Al5Ni2Rh2Ir in R3m, silicon atom occupying an aluminum lattice site (next to 1 Ir, 1 Ni and 6 Rh), 5% Si doping by HSE06 => density of states within about 0.4 eV of the Fermi level 0.272 states/eV per atom